Relaxed structures from a DFT study of these cases:
- perovskite BaTiO3 with 6 Nd for Ba and 6 Al for Ti in 8 formula units; one quasi-random cell, stress-free
- perovskite NdAlO3; stress-free

They can include metastable forms, forms that only their symmetry keeps from distorting, and reference structures, such as a clean host or a free molecule. Many lattices were held, and may come from another functional. Learned potentials proposed many of the starting structures, and made any amorphous part.

A crystal, started in the perovskite structure (Al3BaNd3TiO12), relaxed in PBEsol with the lattice free:
{"group": "Pm", "cell": {"a": 7.626, "b": 7.576, "c": 7.64, "beta": 90.25}, "sites": [["Al", "2c", 0.2508, 0.2502, 0.2553], ["Al", "2c", 0.2524, 0.2504, 0.7513], ["Al", "2c", 0.7462, 0.2497, 0.2559], ["Ba", "1a", 0.0034, 0, 0.0084], ["Ba", "1b", 0.0035, 0.5, 0.005], ["Nd", "1a", 0.0184, 0, 0.4995], ["Nd", "1a", 0.4882, 0, 0.0123], ["Nd", "1a", 0.4901, 0, 0.5014], ["Nd", "1b", 0.4919, 0.5, 0.0183], ["Nd", "1b", 0.4919, 0.5, 0.4917], ["Nd", "1b", 0.9988, 0.5, 0.4858], ["O", "1a", 0.2213, 0, 0.7507], ["O", "1a", 0.2747, 0, 0.2504], ["O", "1a", 0.7232, 0, 0.2868], ["O", "1a", 0.7812, 0, 0.707], ["O", "1b", 0.2386, 0.5, 0.2743], ["O", "1b", 0.2938, 0.5, 0.7399], ["O", "1b", 0.699, 0.5, 0.7793], ["O", "1b", 0.7572, 0.5, 0.2344], ["O", "2c", 0.0008, 0.281, 0.7344], ["O", "2c", 0.259, 0.2367, 0.5032], ["O", "2c", 0.2661, 0.2584, 0.0033], ["O", "2c", 0.4983, 0.2716, 0.2543], ["O", "2c", 0.4984, 0.2036, 0.7511], ["O", "2c", 0.7361, 0.2245, 0.0048], ["O", "2c", 0.7381, 0.2884, 0.5021], ["O", "2c", 0.9988, 0.2356, 0.2757], ["Ti", "2c", 0.7466, 0.2499, 0.751]]}

A crystal, started in the perovskite structure (Al3BaNd3TiO12), relaxed in r2SCAN+rVV10 with the lattice free:
{"group": "Ama2", "cell": {"a": 7.585, "b": 10.824, "c": 10.777}, "sites": [["Al", "4a", 0, 0, 0.749], ["Al", "8c", 0, 0.2472, 0.5007], ["Ba", "4b", 0.25, 0.4996, 0.4972], ["Nd", "4b", 0.25, 0.2398, 0.7546], ["Nd", "4b", 0.25, 0.2614, 0.2461], ["Nd", "4b", 0.25, 0.4976, 0.0082], ["O", "4b", 0.25, 0.0112, 0.7427], ["O", "4b", 0.25, 0.0363, 0.2605], ["O", "4b", 0.25, 0.2233, 0.4905], ["O", "4b", 0.25, 0.2402, 0.0119], ["O", "8c", 0.0085, 0.3655, 0.3665], ["O", "8c", 0.0125, 0.3779, 0.1236], ["O", "8c", 0.0259, 0.366, 0.6328], ["O", "8c", 0.039, 0.3775, 0.8798], ["Ti", "4a", 0, 0, 0.2533]]}

A crystal, started in the perovskite structure (Al3BaNd3TiO12), relaxed in LDA with the lattice free:
{"group": "Ama2", "cell": {"a": 7.514, "b": 10.734, "c": 10.677}, "sites": [["Al", "4a", 0, 0, 0.7493], ["Al", "8c", 0.0003, 0.2475, 0.5006], ["Ba", "4b", 0.25, 0.4994, 0.4972], ["Nd", "4b", 0.25, 0.2404, 0.7552], ["Nd", "4b", 0.25, 0.2615, 0.2453], ["Nd", "4b", 0.25, 0.4975, 0.0082], ["O", "4b", 0.25, 0.0132, 0.7428], ["O", "4b", 0.25, 0.0386, 0.261], ["O", "4b", 0.25, 0.2215, 0.4901], ["O", "4b", 0.25, 0.2377, 0.0122], ["O", "8c", 0.0102, 0.3653, 0.3663], ["O", "8c", 0.0151, 0.3779, 0.1235], ["O", "8c", 0.028, 0.3662, 0.633], ["O", "8c", 0.0423, 0.3775, 0.8797], ["Ti", "4a", 0, 0, 0.2533]]}
